DFT results

r2SCAN+rVV10 run on clean (110) surface of tungsten, C atom (bonded to 2 O and C, and to W of the surface) of intact adsorbed CF3COOH, 0.88 nm⁻² coverage finished: shortest bond length C-O = 1.43 Å, longest bond length C-O = 1.45 Å, bond length C-C = 1.52 Å, bond length C-W (to the surface) = 2.20 Å, height above the adsorbate-free surface's top heavy atom = 1.9 Å
HSE06+D3(BJ)//r2SCAN+rVV10 run on a single Ni adatom on hydroxylated monoclinic HfO2(-111), with 2.3 terminal OH and 2.3 bridging OH per nm², unreacted with the surface (remark: the same calculation in r2SCAN+rVV10 missed its lab check) finished: binding energy against the free atom (positive if bound) = 2.01 eV
r2SCAN+rVV10 run on amorphous Al2O3 with 7.2 × 10¹⁴ F atoms/cm², etch step *AlF + *O + HF(g) + HF(g) → *AlF-F + *O-H + HF(g) (HF splitting its H-F bond over AlF and O, with a second HF as the proton's relay), site of one Al bound at the start to F at 1.78 Å plus O at 1.80, 1.88, 1.88 and 1.88 Å, in a 1.11 nm² cell (remark: one patch of a glass that a learned potential made; one site of one small amorphous model; the surface is metastable, as it has a lower form) finished: Al-F distance at the transition state (a bond that the reaction forms) = 1.85 Å, F-H distance at the transition state (a bond that the reaction forms) = 1.26 Å, O-H distance at the transition state (a bond that the reaction forms) = 1.36 Å, F-H distance at the transition state (a bond that the reaction breaks, shorter of two) = 1.07 Å, F-H distance at the transition state (a bond that the reaction breaks, longer of two) = 1.08 Å, lower bound on the transition state's imaginary frequency = 312 cm-1
r²SCAN run on amorphous In-Ga-Zn-O (In:Ga:Zn = 10:1:1), H atom (neighbours In at 1.76 Å (which has 4 O), In at 2.23 Å (5 O); nearest O at 2.58 and 2.93 Å) at an O vacancy holding one H (charge +1; as H on metal; the missing O was bonded to 2 In and 1 Ga; nearest metals In at 1.8 Å, In at 2.2 Å, Ga at 2.8 Å, In at 3.2 Å and In at 3.6 Å) (remark: such values missed their lab check, which had only other elements; a learned potential made the glass) finished: quadrupole coupling C_Q of ²H = 0.056 MHz, field-gradient asymmetry η = 0.18
r²SCAN run on amorphous indium-zinc oxide (2:1 In:Zn), O atom (bonded to 4 In; 3.65 Å from the defect) at an O vacancy holding one H (charge -1; as H on metal; the missing O was bonded to 3 In and 1 Zn; nearest metals In at 1.9 Å, In at 2.1 Å, In at 2.6 Å, Zn at 2.7 Å and In at 2.9 Å) (remark: not checked against measurements; a learned potential made the glass; it may ionize in a larger cell; metals trap two of the electrons, and in HSE06 such forms are almost never as stable as charge +1; without the cell's charged background, about 0.2 eV higher per unit of positive charge; with the core hole its sign may differ) finished: initial-state O 1s binding-energy shift (relative to its element's mean in the defect-free film) = 0.56 eV, initial-state O 1s binding-energy shift (relative to the same atom without the defect) = 0.08 eV
GGA-PBEsol run on Sb replacing Si at the coincidence heterointerface of the tetragonal polymorph of MoSi2, (110) face, and the N-terminated (0001) face of WC-prototype TaN, solute coverage 1 atom per 0.71 nm², 4:9 coincidence cell, 0.1° rotation, TaN strained 2.8% and 2.5% (remark: not checked against measurements; an idealized interface, with no sites tried inside the TaN; the solute relaxes over 1 Å off that site) finished: segregation energy from a substitutional site in bulk MoSi2 (negative if bound) (most stable site) = -1.53 eV
RPBE molecular dynamics run on β-Si3N4(0001) with 6.0 F per nm² and 6.0 NH per nm², one impact of a neutral 25 eV Ar atom, θi = 0°, b = 0.15 Å from H at +0.7 Å and 0.52 Å from N at −0.2 Å relative to the top, T_slab = 0 K (remark: not checked against measurements; one trajectory, not a mean) finished: kinetic energy of the reflected Ar = 2.90 eV, share of its energy that the reflected Ar keeps = 11.6 %
r²SCAN run on substitutional Zn at the Σ5(310)[001] symmetric tilt grain boundary in fcc Cu, one Zn atom per 0.20 nm² of GB area, tension normal to the GB at 0 K, lateral lattice parameters fixed, 40-site bicrystal, minimum width 3.6 Å, GB spacing 12 Å (remark: not checked against measurements; too small to tell from the scatter between runs) finished: change in the ideal tensile strength from the clean boundary's = -4.7 %
BEEF-vdW on rev-vdW-DF2 geometries run on pristine RuO2(110), ordered monolayer of the thiol C8H18S (R-SH → RS* + H*, R = octyl, H* on a surface anion), 5.1 molecules/nm², 2 per cell (remark: this kind of calculation missed its lab check; r2SCAN+rVV10's magnetism here may be an artefact; such changes were mostly too negative; a packing that reacted further is lower, so the layer may not last; without spin, though the layer may be magnetic) finished: change in work function on coating = -2.07 eV
HISS run on Si-I, As-Ni pair (As_Si–Ni_i), M_tot = 0 μ_B at q = +1, M_tot = 1 μ_B at q = 0 (remark: the pair isn't bound at some charges; depends on the cell's size; such values missed their lab check) finished: emission width at 0 K (hole capture at charge 0) = 0.04 eV
HSE06 on r2SCAN geometries run on amorphous In-Ga-Zn-O (In:Ga:Zn = 3:2:1), O atom (of a hydroxyl; neighbours Ga at 1.92 Å (which has 4 O), In at 2.17 Å (6 O), In at 2.46 Å (6 O); H at 0.998 Å; 1.0 Å from the defect) at interstitial H (charge +1; as a hydroxyl; nearest metals Ga at 2.5 Å, In at 2.6 Å, Ga at 2.6 Å, In at 2.7 Å and In at 2.8 Å) (remark: such values missed their lab check; a learned potential made the glass) finished: quadrupole coupling C_Q of ¹⁷O = -4.37 MHz, field-gradient asymmetry η = 0.48
r2SCAN+rVV10 run on orthorhombic (Pca2_1) Hf0.5Zr0.5O2(001) ferroelectric capacitor with Ti-terminated TiN(111) electrodes at zero bias, 8 cation planes thick, ordered alloy, rock-salt TiN strained to fit the film, single domain, polarization counted from cubic fluorite, with Sn in place of all the outermost cations at its top interface, polarized away from the top interface (remark: not checked against measurements; an interface reacted; the film became distorted at an interface; the reference film became distorted at an interface) finished: shift of the top interface's electron barrier from the stoichiometric interface's = 1.66 eV
r2SCAN ΔSCF on r2SCAN+rVV10 geometries run on OH-terminated α-cristobalite SiO2(101) bearing 4.9 single Si–OH groups per square nanometer, C atom (bonded to 3 H and C; one of 2 alike) of intact adsorbed GaMe2(OiPr), 0.61 nm⁻² coverage (remark: its lab check passed, but had no case like this) finished: core-level C 1s binding energy (from the vacuum level of the adsorbate-free surface, calibrated to one measured line) = 290.08 eV
LAK ΔSCF on r2SCAN geometries run on monoclinic HfO2(001) sandwiched between Ti3AlC(001) electrodes, O atom (bonded to 1 Al at 1.90 Å and 2 Hf at 2.00 to 2.12 Å; 2.7 Å from the defect's centre; 1.9 Å into the monoclinic HfO2(001) from the electrode's outer plane) at a Ti vacancy (in the electrode's outer plane) in a stack (remark: atoms' shifts narrowly missed their lab check; one small model of the interface; atoms move off their sites; the stack's own moments are left out) finished: core-level O 1s binding-energy shift (relative to the same atom without the defect) = 0.31 eV
r2SCAN with semicore states run on amorphous gallium-zinc oxide (2:1 Ga:Zn), O atom (bonded to 3 Ga at 1.86 to 1.91 Å), pristine, quenched model 4 (remark: such values missed their lab check; a learned potential made the glass) finished: quadrupole coupling C_Q of ¹⁷O = 3.96 MHz
BEEF-vdW on rescaled rev-vdW-DF2 geometries run on oxygen interstitial in the subsurface region of PtSi(011) (Si-terminated), lattice setting b < a < c, 1.3 × 10¹⁴ O atoms/cm², most stable site at depth ≤ 2.37 Å (remark: the same calculation in rev-vdW-DF2 missed its lab check on pure metals; metastable, as a structure with a displaced host atom lies lower) finished: absorption energy (O taken from gaseous H2O minus H2, negative if exothermic) = 1.18 eV
r²SCAN run on ZnTe in F-43m, Ni on Zn's site, in its lowest form at each charge (remark: not checked against measurements) finished: transition level above valence band (0/-1) = 0.89 eV, pressure coefficient of the transition level's height above the valence band (0/-1) = -26 meV/GPa, pressure coefficient of the transition level's depth below the conduction band (0/-1) = 127 meV/GPa
r2SCAN+rVV10 run on (001) CuCl2 surface, reaction Cu(SCH3)* + Cl* → Cu vacancy + CuCl(SCH3)(g) at a top Cu atom (originally bonded to 4 Cl), simulation cell with a 1.67 nm² cross-section parallel to the surface (remark: not checked against measurements; a lower magnetic state may exist) finished: desorption energy of the etch product = 3.61 eV
rev-vdW-DF2 run on clean (0001) surface of ruthenium, band of the antisymmetric stretch of H bonded to B and Ru (mixed with the symmetric stretch of H bonded to B and Ru; the lower in wavenumber of 2 such; one mode per cell) at the reacting site after the step BH3 → BH2* + H*, cell covering 1.0 square nanometres (remark: not checked against measurements; the product may have lower forms) finished: infrared intensity (per cell, field normal to the surface) = 0.0 km/mol
r2SCAN ΔSCF run on amorphous In-Ga-Zn-O (In:Ga:Zn = 2:3:1), Ga atom (neighbours O at 1.80, 1.81, 1.89 and 1.90 Å; nearest metal Ga at 3.02 Å; 3.24 Å from the defect) at interstitial H (charge +1; as a hydroxyl; nearest metals Ga at 2.6 Å, In at 2.7 Å, In at 2.7 Å, Zn at 3.2 Å and Ga at 3.2 Å) (remark: not checked against measurements; a learned potential made the glass; includes a lasting rearrangement of the glass; without the cell's charged background, about 0.2 eV higher per unit of positive charge) finished: core-level Ga 2p binding-energy shift (relative to its element's mean in the defect-free film) = 0.66 eV
r²SCAN run on substitutional Ge on an Ga site near the amorphous Al2O3/amorphous InGa3Zn2O8 interface, d = 0.6 Å from interface 1 into a-InGa3Zn2O8, local coordination 4 × O (remark: one site in one model; shallow levels aren't counted) finished: stable charge across the gap of amorphous InGa3Zn2O8 = 1 e
TASK run on substitutional Zn on an Al site near the amorphous Al2O3/amorphous In3GaZn2O8 interface, d = 0.3 Å from interface 1 into a-In3GaZn2O8, local coordination 5 × O (remark: one site in one model; shallow levels aren't counted) finished: stable charge with the Fermi level at the VBM of amorphous In3GaZn2O8 = 0.00 e, stable charge with the Fermi level at the CBM of amorphous In3GaZn2O8 = -1 e
GGA-PBEsol run on InP in F-43m, #216, ordered alloy with N on 1 of 8 P sites, electrically neutral F-43m cell of In8P7N, tensile test along [111], fully relaxed apart from the imposed strain finished: true tensile stress (at 11.2% tensile strain) = 10.6 GPa, true tensile stress (at 11.6% tensile strain) = 10.6 GPa
r2SCAN-D4/SMD//B3LYP-D4 with no outer waters run on aqueous conversion of [Ru(NH3)5(H2O)2]⁴⁺ (capped trigonal prismatic, singlet) to [Ru(NH3)5(H2O)]⁴⁺ (octahedral, triplet), water gained or lost referenced to the liquid (remark: not checked against measurements) finished: standard Gibbs energy change at 25 °C = -8.5 kJ/mol
ωB97X-D3(BJ) run on transition state for the gas-phase protolysis reaction W(CH3)4(NH2)2 + NH3 → W(CH3)3(NH2)3 + CH4, reaction path with spin multiplicity 1 finished: H-C distance (forming bond) = 1.36 Å, H-C Mayer bond order (forming bond) = 0.50
r2SCAN-D4//ωB97X-D3(BJ) run on the gas-phase ligand exchange Ru(C2H5)Cp(CO)2 + BCl3 → RuCpCl(CO)2 + BCl2CH2CH3 (remark: not checked against measurements) finished: activation enthalpy at 298 K (from separated reactants, singlet path) = 44.5 kJ/mol
HISS run on In on Hf's site near the interface of amorphous HfO2 on amorphous InGaZnO4, 5.7 Å into the amorphous HfO2 from interface 1, at a site bonded to 7 O, Fermi level at the VBM of amorphous InGaZnO4, against tetragonal In and hcp Hf (remark: one site in one model; a hybrid's energy for a metal is a doubtful reference; not checked against measurements) finished: formation energy (charge 0) = 8.09 eV, formation energy (charge -1) = 9.69 eV
r2SCAN-D4/SMD//B3LYP-D4 run on hydrolytic cleavage of the silicon–oxygen bond of the SiO2 model compound Si(OSiH3)2(OH)-OH by H3O⁺ in aqueous acid, 3 additional explicit H₂O, etchant at 1 mol L⁻¹, associative reaction path (remark: this method missed its lab check; probably too high, as the hydronium must stay beside the bond) finished: Gibbs energy of the reactant complex relative to the separated reactants (25 °C) = 29.8 kJ/mol, Gibbs energy of the first transition state relative to the separated reactants (Si-O forms, 25 °C) = 73.1 kJ/mol, Gibbs energy of the intermediate relative to the separated reactants (adduct, 25 °C) = 66.6 kJ/mol, Gibbs energy of the second transition state relative to the separated reactants (Si-O breaks, 25 °C) = 70.8 kJ/mol, Gibbs energy of the product complex relative to the separated reactants (25 °C) = 30.5 kJ/mol
HSE06 on r2SCAN+rVV10 geometries run on freestanding (100)-oriented nonpolar Pbcn Hf0.5Zr0.5O2 thin film with a thickness of 6 cation layers, indices in the a, b, c = 4.9, 5.7, 5.2 Å setting, Hf/Zr alternating plane by plane, adsorbate-free (remark: not checked against measurements; it may have no barrier to the lower form; only metastable) finished: surface energy (mean of both faces) = 1.88 J/m2, energy relative to the bulk monoclinic (P21/c) phase = 664.3 meV per cation, magnitude of the difference between its faces' vacuum levels = 0.00 eV
RPBE//r2SCAN+rVV10 run on otherwise H-covered Ge(001)-2×1, reaction SnCl2(g) → SnCl2* (addition to dangling bonds; the Sn atom bridges the two sites) at the two atoms of one dimer (bare Ge and bare Ge), 2.56 nm² cell (remark: not checked against measurements; one of the step's bonds has already formed) finished: adsorption energy before reaction (negative if bound) = -0.92 eV
r2SCAN+rVV10 run on Ta5/Pt(111), most stable three-dimensional or standing geometry (remark: the program warned about an electronic state) finished: shortest Ta-Ta distance within the cluster = 2.68 Å, shortest distance to a surface Pt atom = 2.48 Å, net Bader charge on the cluster = 4.13 e, net Hirshfeld spin moment on the cluster = 0.2 μB, adhesion energy against the free cluster frozen in this shape (positive if bound) = 20.74 eV
LC-ωPBE-D3(BJ)/SMD//B3LYP-D4 run on the aqueous cleavage of the Si-O bond of SiF3-OGa(OH)2(H2O) (a cluster model of a silicate of Ga) by OH⁻, 3 further explicit waters, etchant at 1 mol/L, associative path (remark: this method missed its lab check; the vibrations don't confirm a saddle; the metal has fewer neighbors than in many solids, so may react far more easily than its film; the metal may hold too few waters; forms with a further bridge, which can be much lower, were left out) finished: Gibbs energy barrier at 25 °C (largest rise from the reactants or any minimum reached first) = 36.0 kJ/mol, log10 of the Eyring rate per bond in s⁻¹ (25 °C, 1 mol/L of etchant) = 6.5